Computed values

compound & space group & case & method & remark & width-normalized ballistic conductance [G₀/nm] & Sharvin conductance per unit area [×10¹⁵ S/m²] & per-area ballistic conductance ratio (G/A)/(G/A)_bulk & σ/σ_bulk (same constant τ) \\
\hline
W & No. 229 & suspended (110)-oriented film, 2.24 nm in thickness,, conduction along [1-1-1] at 300 K, 10 atomic planes thick & PBEsol + non-self-consistent spin-orbit coupling on rescaled r²SCAN geometries & not checked against measurements & 27.7 & 0.960 & 1.10 & 0.920 \\